{"formula": "Lu2Te3", "sg": "R-3", "case": "zirconium dopant on a lutetium site (site 2 of 3), 1/12 substitution", "xc": "DFT-PBEsol", "remark": "doubtful", "net spin moment of the cell [μB]": 0.111, "largest spin moment on one atom [μB]": 0.048}
{"formula": "Mn2CoAl", "sg": "F-43m", "case": "cadmium dopant on an aluminum site, 1/8 substitution", "xc": "r2SCAN+rVV10", "remark": "doubtful: the run may have ended in a false, metastable or unconverged electronic or spin state", "net spin moment of the cell [μB]": 63, "largest spin moment on one atom [μB]": 3.657}
{"formula": "monoclinic Ba2TiO4", "case": "bismuth dopant on a barium site (8-fold site), 1/8 substitution", "xc": "DFT-PBEsol", "net spin moment of the cell [μB]": 1, "largest spin moment on one atom [μB]": 0.180}
{"formula": "K3Ta2FeO9", "sg": "P-3m1", "case": "neutral K vacancy (site 2 of 2), 30-atom cell", "xc": "GAM", "net spin moment of the cell [μB]": 7, "largest spin moment on one atom [μB]": 2.449}
{"formula": "Ba2GeAs2", "sg": "P2_1/c", "case": "silicon dopant on an arsenic site (site 2 of 2), 1/16 substitution", "xc": "DFT (LDA)", "remark": "doubtful: the moment doesn't fit the electron count, so bands are partly filled on this k-mesh", "net spin moment of the cell [μB]": 0.650, "largest spin moment on one atom [μB]": 0.165}
{"formula": "FeIr3Ag2Rh10", "sg": "Pmm2", "case": "close dopant pair", "xc": "DFT-HSE06", "remark": "doubtful", "net spin moment of the cell [μB]": 6.482}
{"formula": "KNa2AsI6", "sg": "R3", "case": "neutral vacancy on the potassium sublattice, calculated in a cell of 40 atoms", "xc": "vdW-DF-cx", "remark": "doubtful: the moment doesn't fit the electron count, so bands are partly filled on this k-mesh", "net spin moment of the cell [μB]": 0.859, "largest spin moment on one atom [μB]": 0.095}
{"formula": "Na3TaS4", "sg": "I-42m", "case": "Mg substituting for Na (site 1 of 2), 1 in 15", "xc": "DFT (LDA)", "remark": "doubtful", "net spin moment of the cell [μB]": 0.492, "largest spin moment on one atom [μB]": 0.079}
{"formula": "Mn3Se4Te2", "sg": "P3m1", "case": "P substituting for Se (site 3 of 4), 1 in 16", "xc": "DFT-HSE06", "net spin moment of the cell [μB]": 37.3, "largest spin moment on one atom [μB]": 3.903}
{"formula": "Cu2ZnSnS4", "sg": "I-42m", "case": "Pd substituting for Zn, 1 in 4", "xc": "r2SCAN+rVV10", "remark": "doubtful: the moment doesn't fit the electron count, so bands are partly filled on this k-mesh", "net spin moment of the cell [μB]": 0.594, "largest spin moment on one atom [μB]": 0.189}
{"formula": "CaSiO3-walstromite", "case": "scandium dopant on a calcium site (site 1 of 3), 1/6 substitution", "xc": "DFT-r2SCAN", "net spin moment of the cell [μB]": 0.944, "largest spin moment on one atom [μB]": 0.598}
{"formula": "chalcopyrite CdSnAs2", "case": "manganese dopant on a cadmium site, 1/8 substitution", "xc": "DFT-r2SCAN", "net spin moment of the cell [μB]": 5, "largest spin moment on one atom [μB]": 4.352}
{"formula": "corundum-type In2O3", "case": "copper dopant on an indium site, 1/12 substitution", "xc": "DFT-PBEsol", "net spin moment of the cell [μB]": 2, "largest spin moment on one atom [μB]": 0.898}
{"formula": "NbMo2Se6", "case": "neutral Se vacancy (next to 3 Mo) in a sheet, 27-atom cell", "xc": "HSE06+SOC", "net spin moment of the cell [μB]": 0.998, "largest spin moment on one atom [μB]": 0.391, "largest orbital moment on one atom, in size [μB]": 0.147}
{"formula": "rutile GeO2", "case": "rhodium dopant on a germanium site, 1/8 substitution", "xc": "DFT-r2SCAN", "net spin moment of the cell [μB]": 1}
{"formula": "MgZn2O3", "sg": "P-3m1", "case": "neutral Mg vacancy, 48-atom cell", "xc": "DFT-PBEsol", "remark": "doubtful", "net spin moment of the cell [μB]": 0.240, "largest spin moment on one atom [μB]": 0.057}
{"formula": "Sr2CuP2O8", "sg": "C2/m", "case": "germanium dopant on a phosphorus site, 1/4 substitution", "xc": "DFT-PBEsol", "remark": "not the ground state", "net spin moment of the cell [μB]": 1, "largest spin moment on one atom [μB]": 0.307}
{"formula": "AgGaTe2", "sg": "I-42d", "case": "rhodium dopant on a silver site, 1/8 substitution", "xc": "DFT-HSE06", "remark": "doubtful", "net spin moment of the cell [μB]": 2, "largest spin moment on one atom [μB]": 1.174}
{"formula": "Yb4Rh7As6", "sg": "Im-3m", "case": "neutral vacancy on the ytterbium sublattice, calculated in a cell of 34 atoms", "xc": "optPBE-vdW", "remark": "doubtful; 4f moments left out", "net spin moment of the cell [μB]": 0.000}
{"formula": "Ba3WO5Cl2", "sg": "P2_1/m", "case": "neutral copper in an interstitial position, calculated in a cell of 44 atoms", "xc": "DFT-r2SCAN", "net spin moment of the cell [μB]": 1, "largest spin moment on one atom [μB]": 0.377}
{"formula": "MgZn7O8", "sg": "I-42m", "case": "neutral Zn vacancy (site 2 of 3), 32-atom cell", "xc": "r2SCAN+D3(BJ)-ATM", "net spin moment of the cell [μB]": 1.997, "largest spin moment on one atom [μB]": 0.395}
{"formula": "CoPd", "sg": "P3m1", "xc": "r2SCAN+rVV10", "remark": "doubtful", "net spin moment of the cell [μB]": 27.36}
{"formula": "B2 RuAl", "sg": "Pm-3m", "case": "Mn substituting for Al, 1 in 16", "xc": "DFT-HSE06", "remark": "doubtful", "net spin moment of the cell [μB]": 0.452}
{"formula": "H2FePO5", "sg": "C2/c", "case": "nickel dopant on an iron site, 1/4 substitution", "xc": "DFT-r2SCAN", "remark": "not the ground state; doubtful: the cell isn't fully relaxed", "net spin moment of the cell [μB]": 16, "largest spin moment on one atom [μB]": 4.068}
{"formula": "Hg2NiTeO6", "sg": "R-3", "case": "cadmium dopant on a mercury site, 1/8 substitution", "xc": "SOGGA", "remark": "not the ground state", "net spin moment of the cell [μB]": 8.03, "largest spin moment on one atom [μB]": 1.563}
{"formula": "La2WO6", "sg": "P2_1/c", "case": "chlorine dopant on an oxygen site (site 2 of 3), doped with 8.33% chlorine", "xc": "DFT-r2SCAN", "net spin moment of the cell [μB]": 1}
{"formula": "ordered Sr0.5Ca0.5Ga2O4", "sg": "Imm2", "case": "neutral fluorine in an interstitial position, calculated in a cell of 28 atoms", "xc": "OFR2", "net spin moment of the cell [μB]": 0.999, "largest spin moment on one atom [μB]": 0.632}
{"formula": "Cs2Cd2OSe2", "sg": "C2/m", "case": "phosphorus dopant on a selenium site, 1/8 substitution", "xc": "vdW-DF2", "net spin moment of the cell [μB]": 1.001, "largest spin moment on one atom [μB]": 0.266}
{"formula": "delafossite YCuO2", "sg": "R-3m", "case": "niobium dopant on a copper site, doped with 14.3% niobium", "xc": "DD-RSH-CAM", "net spin moment of the cell [μB]": 2}
{"formula": "Li2H4O2BrI", "sg": "Pmm2", "case": "neutral vacancy on the hydrogen sublattice (site 1 of 2), calculated in a cell of 40 atoms", "xc": "LAK", "net spin moment of the cell [μB]": 1, "largest spin moment on one atom [μB]": 0.386}
{"formula": "Se", "sg": "P2_12_12_1", "case": "neutral lithium in an interstitial position, calculated in a cell of 32 atoms", "xc": "DFT-r2SCAN", "net spin moment of the cell [μB]": 1, "largest spin moment on one atom [μB]": 0.241}
{"formula": "Cs4HClBr2", "sg": "P2/m", "case": "neutral vacancy on the bromine sublattice (site 2 of 2), calculated in a cell of 32 atoms", "xc": "r2SCAN+D3(BJ)-ATM", "net spin moment of the cell [μB]": 1, "largest spin moment on one atom [μB]": 0.018}